adsorbed In monomer on clean θ-TaN(0001) (Ta-terminated) by r2SCAN+rVV10 (remark: this method missed its lab check on metal adatoms; the program warned about an electronic state; the slab's magnetism may be an artefact) → adsorption energy from the free atom (negative if bound) -3.477 eV